Computed values

## SnHfSi2O8 (space group Pm)
PBEsol results
atomic volume: 10.0 A^3/atom

## BaCuTiO4 (space group I4mm)
MACE-MPA-0 (machine-learned potential) results
remark: without LO-TO splitting
highest Γ-point phonon frequency: 661 1/cm

## CdTe (space group Fm-3m), with the lattice vectors of MnTe
PBEsol results
density of states N(E) averaged over approximately E_F ± 0.2 eV: 0.397 states/eV per atom
mean magnitude of the group velocity on the Fermi surface: 6.669 10⁵ m/s

## W3MoSi8 (space group C2/m)
PET-OMat-S (machine-learned potential) results
remark: without LO-TO splitting
highest Γ-point phonon frequency: 430 1/cm

## Hf2WVO8 (space group C2/m), -3% biaxial strain in (001), no Poisson relaxation
PBE results
total magnetic moment per atom: 0.24 μ_B/atom

## Na2La2Ti3O10 (space group I4/mmm), at 4 GPa
r2SCAN results
electron band mass: 0.62 m₀

## CdAs (space group Pbca)
HSE06 results
remark: doubtful: the step to a band edge, which was taken from another method's bands, may not hold here
calculated band-gap energy: 0.59 eV

## D022 Mn3Ga (space group I4/mmm)
PET-OMat-S (machine-learned potential) results
E_form: -0.08 eV atom⁻¹

## cubic perovskite CsHgF3 (space group Pm-3m), (001) in-plane biaxial strain of +2%
PBE+D3(BJ) results
energy relative to the unstrained structure: 5.740 meV/atom
mean in-plane stress σ_∥ (positive = tensile): 2.301 GPa

## In6PtGe2O9 (space group Fm-3m), +1.5% biaxial strain in (001), no Poisson relaxation
PBE results
calculated min. direct gap: 1.421 eV

## Cd3B2Ge3C2 (space group P-6m2), at 3 GPa
SevenNet-l3i5 (machine-learned potential) results
atomic volume: 15.1 A^3/atom

## PbS2O5 (space group P21/c)
PBEsol results
ρ: 4.927 g/cc
average nearest-neighbor distance ⟨d_NN⟩: 1.660 Å
a-axis lattice constant: 4.495 Å
b lattice parameter: 9.272 Å
unit-cell parameter c: 12.02 Å
lattice angle β of the conventional cell: 109.0 degrees